Calculated properties

3R-MoSe2 (space group R3m)
functional: optPBE-vdW
lowest zone-center optical phonon frequency (negative if imaginary): 160.0 cm⁻¹

hexagonal Cu2SnSb (space group P-6m2)
functional: HISS+SOC
near-Fermi-level density of states (DOS, window half-width ≈ 0.4 eV): 0.302 states/eV per atom

tetragonal NaTbO2 (space group I41/amd), +1% (001) biaxial strain
functional: LDA (VWN)
magnetic moment: 1.50 μB per atom

CsRb2InBr2Cl2 (space group P2/m)
functional: HSE06
atomic volume: 40.7 Å3/atom

trigonal In3Al2GaSb6 (space group P31m), +1.5% (0001) biaxial strain, out-of-plane dimension fixed
functional: vdW-DF-cx
calculated VBM–CBM gap: 0.00 eV

rhombohedral Cd4SSe2Te (space group R3m), +2% (10-10) biaxial strain
functional: r²SCAN
lattice parameter c: 43.70 Å
crystal density: 5.311 g/cm³
average nearest-neighbor distance: 2.652 Å
shortest Cd nearest-neighbour distance: 2.558 Å
maximum first-shell bond length around cadmium: 2.857 Å
relative change in the (10-10) interplanar spacing: -2.092 %

tetragonal Zr4CuZn (space group P4/mmm)
functional: PBEsol
atomic volume: 19.2 Å3/atom

tetragonal YPd4CuGa2 (space group P4/mmm)
functional: HSE06
calculated VBM–CBM gap: 0.00 eV